hybrid DFT (HSE06) gives an oxygen-on-arsenic substitution complexed with a tellurium-on-arsenic substitution in gallium arsenide GaAs (charge +1, spin 1/2, about C1 symmetry, nucleus: Te with 4 Ga at 2.67 to 2.74 Å, part of the defect, 4.58 Å from the atom with the most spin) (remark: this charge is never the stable one) an integrated spin magnetization in the atom's Voronoi volume of 0.009 electrons, a site-projected net spin of p character (PAW sphere) of 0.004 electrons and an integrated d spin density inside the atomic PAW sphere of 0.001 electrons.
r2SCAN with HSE06 band edges predicts that a boron-on-phosphorus substitution in indium aluminum phosphide InAl₃P₄ (#215) (chemically ordered alloy, growth conditions giving the lowest formation energy, Δμ(B) = -0.25 eV, Δμ(P) = -0.76 eV with respect to elemental B and P) (remark: an unsure finite-size correction; not checked against measurements) has an E_f(q = +4, E_F = E_VBM) of 3.94 eV.
DFT (r2SCAN) predicts that a Zn atom (bonded to 4 O; 3.17 Å from the defect) at interstitial H (charge -1; as H on metal; nearest metals Zn at 1.9 Å, In at 1.9 Å, Zn at 1.9 Å, Zn at 3.2 Å and Zn at 3.2 Å) in amorphous In-Zn oxide (In:Zn = 1:2) (remark: such values missed their lab check; a learned potential made the glass; usually not the lowest form at this charge; includes a lasting rearrangement of the glass) has a zinc-67 quadrupolar coupling C_Q of 19.1 MHz and an EFG tensor asymmetry of 0.68.
RPBE ΔSCF on r2SCAN+rVV10 geometries predicts that a Ru atom (bonded to 5 C, and to 4 Mo of the surface) of intact adsorbed (benzene)(1,3-cyclohexadiene)ruthenium on pristine molybdenum (110) substrate (at a coverage of 0.89/nm²) (remark: not checked against measurements; partly dissociated, with a bond stretched by over 18%; less sure for a transition metal in a compound) has a core-level Ru 3d5/2 binding-energy shift (relative to Ru bonded to 10 C in gaseous Ru(C6H6)(chd), after adding the adsorbate-free surface's work function) of -1.22 eV.
PBEsol on HSE06 geometries predicts that a carbon-on-oxygen substitution complexed with a scandium-on-hafnium substitution in monoclinic HfO₂ (#14) (charge 0, spin 1/2, on the O site with 3 Hf at a mean 2.08 Å, about C1 symmetry, nucleus: Hf with 7 O at 2.03 to 2.23 Å, 3.13 Å from the atom with the most spin) (remark: the isotropic part lacks core polarization) has an A_iso(¹⁷⁷Hf) of 27.6 MHz and a dipolar ¹⁷⁷Hf hyperfine coupling constant T (A∥ = a_iso + 2T) of 1.80 MHz.
HSE06 on r2SCAN geometries predicts that an O atom (bonded to 2 In and 1 Ga; 2.90 Å from the defect) at interstitial H (charge -1; as a hydroxyl; nearest metals Zn at 2.4 Å, Zn at 2.5 Å, In at 2.7 Å, In at 2.9 Å and In at 3.0 Å) in amorphous In-Ga-Zn oxide (In:Ga:Zn = 2:1:2) (remark: such values missed their lab check; a learned potential made the glass; it may ionize in a larger cell; metals trap two of the electrons, and in HSE06 such forms are almost never as stable as charge +1; includes a lasting rearrangement of the glass) has a ¹⁷O NMR quadrupolar coupling parameter C_Q of 6.25 MHz.
TASK on r2SCAN geometries predicts that tin-doped InSb (F-43m) with a dopant concentration of 9.0×10²⁰ atoms/cm³ (6.25% of the indium replaced) (periodically arranged neutral impurities, cell dimensions from r2SCAN+rVV10 for the undoped crystal, no spin-orbit interaction) (remark: not checked against measurements; the sampled k-points may miss some valleys) has a height of the Fermi level above the conduction band bottom in the undoped crystal with the same free-electron density and a uniform neutralising background of 1.116 eV.
r2SCAN ΔSCF on r2SCAN+rVV10 geometries predicts that a C atom (bonded to H and 2 C; one of 3 alike) of intact adsorbed pyridine on pristine aluminum (111) substrate (at a coverage of 0.91/nm²) (remark: not checked against measurements; a charge-transfer final state, so the main line may lie higher) has a core-level C 1s binding-energy shift (relative to C bonded to H and 2 C in gaseous pyridine, a mean over 3 such atoms, after adding the adsorbate-free surface's work function) of -1.63 eV and a final-state (screening) part of the C 1s shift (relative to C bonded to H and 2 C in gaseous pyridine, a mean over 3 such atoms, after adding the adsorbate-free surface's work function) of -3.01 eV.
LAK on r2SCAN geometries predicts that a Ga atom (with a share of the trapped electrons; neighbours O at 1.88, 1.90 and 1.96 Å; nearest metal In at 2.71 Å; 1.75 Å from the defect) at an O vacancy with one H 2.7 Å away (charge -1; as H on metal; the missing O was bonded to 2 In and 1 Ga; the metals nearest to the vacant site are In at 1.5 Å, Ga at 1.7 Å, In at 2.9 Å, Zn at 3.2 Å and In at 3.3 Å) in amorphous In-Ga-Zn oxide (In:Ga:Zn = 3:1:1) (remark: such values missed their lab check; a learned potential made the glass; metals trap two of the electrons, and in HSE06 such forms are almost never as stable as charge +1; includes a lasting rearrangement of the glass) has a ⁷¹Ga quadrupolar coupling constant C_Q of -11.1 MHz and an EFG tensor asymmetry of 0.23.
LC-ωPBE gives a Si3≡C• dangling bond near the SiO₂/4H-SiC(11̄00) interface (1.2 Å into the 4H-SiC from interface 2, total charge 0, reaction: C• + H2 → C-H + H) (remark: one path at one site in one model; the same calculation in HSE06 missed its lab check) an activation energy of the forward reaction of 0.83 eV, a reverse barrier of 0.81 eV and a ΔE_rxn of 0.01 eV.
ωB97X-D3(BJ) predicts that gaseous CoCp(C4H6)⁺ (doublet, cation of: (butadiene)(cyclopentadienyl)cobalt) has a smallest cobalt–carbon internuclear separation (central atom to ligand) of 2.042 angstrom, a longest Co–C distance from the central atom to a ligand of 2.128 angstrom and a C4H6-Co-Cp angle of 162 degrees.
r2SCAN+rVV10//rev-vdW-DF2 gives the surface reaction SiH₂I₂* → SiH₂I* + I* on the silicon-terminated (111) face of C54-phase TiSi₂ at an initial N(CH₃)₂ coverage of 3.7 per nm² (simulation cell of 1.36 nm² in the surface plane) (remark: the same calculation in rev-vdW-DF2 missed its lab check on clean surfaces' barriers; the layer rearranges into a higher form than its reference, and a lower one may exist) a reverse reaction barrier with respect to separately adsorbed products of 1.18 eV.
hybrid DFT (HSE06) predicts that a nitrogen-on-oxygen substitution complexed with a vacancy on the indium sublattice in bixbyite In₂O₃ (charge +1, spin 1/2, on the In site with 6 O at a mean 2.19 Å, about C1 symmetry, nucleus: In with 6 O at 2.14 to 2.25 Å, 3.0 Å from the atom with the most spin) (remark: this charge is never the stable one) has a ¹¹⁵In nuclear quadrupole coupling constant of 152 MHz, an asymmetry parameter of the electric-field-gradient (EFG) tensor of 0.30, an integrated spin magnetization in the atom's Voronoi volume of 0.009 electrons, a s-orbital spin population in the atom's PAW sphere of 0.005 electrons, a site-projected net spin of p character (PAW sphere) of 0.004 electrons and an integrated d spin density inside the atomic PAW sphere of 0.002 electrons.
ωB97X-D3(BJ) gives gas-phase ligand exchange between MoHCl₃ and AlH₃ to form MoH₂Cl₂ and AlH₂Cl a newly formed Mo–H bond distance in product 1 of 1.67 angstrom, a Mayer bond order (MBO) of the newly formed Mo–H bond in the first product of 0.98, a Hirshfeld charge of Mo in the first product of 0.56 e, an Al-Cl bond length in the second product (bond formed by the reaction) of 2.10 angstrom, a Mayer bond order (MBO) of the newly formed Al–Cl bond in the second product of 1.18 and a Hirshfeld partial charge q(Al) in the second product of 0.52 e.
hybrid DFT (HSE06) predicts that Sc on Si's site next to Si on C's site in 4H-SiC (P63mc) (in its lowest form at each charge) (remark: a charge isn't stable at this strain; not checked against measurements) has a hydrostatic strain-induced shift in formation energy for charge state q = +1 at ΔV/V = -1.5%, with E_F at the valence band maximum of 384 meV, a hydrostatic strain-induced shift in formation energy for charge state q = +1 at ΔV/V = +1.5%, with E_F at the valence band maximum of -382 meV, a change in defect formation energy at +2% biaxial strain in the (001) plane for charge state +1, with the Fermi level at the VBM of -722 meV and a formation energy at +1% strain under [100] uniaxial stress relative to the unstrained crystal, charge state +1, energetically most favourable orientation, Fermi level at the valence band maximum of -243 meV.
DFT (r2SCAN) gives an O atom (bonded to 1 In and 2 Ga; 3.74 Å from the defect) at interstitial H (charge +1; as a hydroxyl; nearest metals Ga at 2.4 Å, Ga at 2.5 Å, In at 2.6 Å, In at 2.6 Å and In at 2.7 Å) in amorphous indium gallium oxide with an atomic In:Ga ratio of 1:1 (remark: such values missed their lab check; a learned potential made the glass) a ¹⁷O NMR quadrupolar coupling parameter C_Q of 5.52 MHz and an EFG tensor asymmetry of 0.44.
harmonic transition-state theory on RPBE//rev-vdW-DF2 predicts that the reaction Rh(CH2CHCHCH2)(Cp)* → Rh(Cp)* + CH2CHCHCH2* on Rh(111) precovered with 5.7 NH per nm² (1.57 nm² cell) (remark: the barrier may be too high, as the path starts above the reactants' lowest state; the saddle has no imaginary mode on a rigid slab; DFT didn't follow the whole path; may be too fast, as any rise to the separated fragments isn't counted) has a log10 of the reactive sticking coefficient at 300 °C, neglecting site blocking by the layer of -26.9.
r2SCAN+rVV10 gives a surface Ir atom (bonded to 9 Ir, and to Mo of the adsorbate; 0.2 Å above the adsorbate-free surface's top heavy atom; one of 2 alike) beside the adsorbed product of the step MoCl4* → MoCl3* + Cl* (earlier: MoCl5 dissociates at its bond to Cl) on pristine iridium (111) substrate (at a coverage of 0.98/nm²) (remark: the product may have lower forms) a shortest Ir–Ir bond length of 2.63 angstrom, a maximum Ir–Ir bond length of 2.90 angstrom and an Ir–Mo(ads) bond length of 2.41 angstrom.
RPBE on rescaled r2SCAN geometries predicts that the F-N pair (F off-centre on a vacant Ru site and interstitial N) in Ru (P63/mmc) (96-site supercell, 3.54 Å apart, sharing no host neighbours, F beside 3 Ru, N beside 6 Ru) (remark: not checked against measurements; may include binding to the vacancy beside F; the interaction reaches far, so further shells and periodic images may matter) has a binding energy (positive for attraction) of 0.357 eV.
r2SCAN+rVV10 gives an O atom (in C4H12NO3Si; bonded to H and O; donating an H bond to O) of the adsorbed product of the step O-SiH2(NEt2)* + O3 → O-SiH2(NEtCHMe-OOOH)* (earlier: SiH2(NEt2)2 binds at O-H and loses NEt2 as HNEt2) on α-cristobalite SiO₂(101) slab with single (Q3) silanols at a coverage of 4.9 nm⁻² (at a coverage of 0.61/nm²) (remark: the product may have lower forms) an internuclear distance of the oxygen-hydrogen bond of 0.98 angstrom, an oxygen–oxygen bond length of 1.43 angstrom, a d(H···O) of the donated H-bond of 1.97 angstrom and a height h above the top non-H atom of the adsorbate-free slab of 2.1 angstrom.
r2SCAN ΔSCF on r2SCAN+rVV10 geometries gives an O atom (bonded to P, and to Zr of the surface) of intact adsorbed BuPO3H2 on hydroxylated m-ZrO₂(1̄11) at a bridging OH coverage of 4.5 nm⁻² (at a coverage of 0.75/nm²) (remark: not checked against measurements; at best metastable, as a reacted form is lower) a core-level O 1s binding-energy shift (relative to O bonded to P in gaseous BuPO3H2) of -0.74 eV, an initial-state part of the O 1s shift (relative to O bonded to P in gaseous BuPO3H2) of 0.73 eV and a final-state (screening) part of the O 1s shift (relative to O bonded to P in gaseous BuPO3H2) of -1.47 eV.
r2SCAN on r2SCAN+rVV10 geometries predicts that a free-standing (101) film of 8 cation layers cut from polar orthorhombic (Pca21) Hf0.5Zr0.5O2 (polar axis c, Hf and Zr in alternate planes, with 3 HCl taken up on each face per 37 Å² cell) (remark: not checked against measurements) has an E(parent bulk) − E(monoclinic P21/c bulk) of 54.6 meV per cation.
DFT (r2SCAN) gives an O atom (bonded to 3 In and 2 Zn; 3.32 Å from the defect) at an O vacancy holding one H (charge -1; as H on metal; the missing O was bonded to 3 In; nearest metals In at 2.1 Å, In at 2.2 Å, In at 2.3 Å, Zn at 3.1 Å and Zn at 3.2 Å) in amorphous indium zinc oxide with an atomic In:Zn ratio of 1:1 (remark: not checked against measurements; a learned potential made the glass; it may ionize in a larger cell; metals trap two of the electrons, and in HSE06 such forms are almost never as stable as charge +1; without the cell's charged background, about 0.2 eV higher per unit of positive charge; with the core hole its sign may differ) an O 1s XPS binding energy shift (initial-state approximation) referenced to the mean of all O sites in the defect-free film of -0.05 eV and an initial-state contribution to the O 1s binding energy shift, referenced to the same atom with no defect present of 0.10 eV.
LAK on r2SCAN geometries gives an O atom (bonded to 1 Ga and 2 Zn; 2.89 Å from the defect) at an O vacancy holding one H (charge +1; as H on metal; the missing O was bonded to 1 In, 1 Ga and 2 Zn; nearest metals Ga at 1.8 Å, Zn at 2.0 Å, In at 2.5 Å, Zn at 2.6 Å and Ga at 3.2 Å) in amorphous multicomponent oxide with In, Ga and Zn cations in a mole ratio of 1:1:4 (remark: such values missed their lab check; a learned potential made the glass) a ¹⁷O NMR quadrupolar coupling parameter C_Q of 5.32 MHz.